compound; space group; system; functional; remark; result
triclinic W2Li2O7; P-1; Vac_O, site 2i at 0.08 0.71 0.87, in the growth that favours it most; r2SCAN with HSE06 band edges; -; formation energy with Fermi level in mid gap 0.92 eV
monoclinic Ti7Zr5O24; Pc; Eu_Zr, site 2a at 0.78 0.25 0.72; r2SCAN with HSE06 band edges; further charges may be stable; emission width at 300 K (hole capture at charge -2) 0.45 eV
ZrMoSi; Pnma; neutral Si vacancy, Si-rich; DFT-r2SCAN; -; defect formation energy 4.15 eV
monoclinic BiTe2; C2/m; (010) slab, terminated by BiTe2 over BiTe2, from the bulk band edges; r2SCAN+rVV10; -; ionization potential 4.92 eV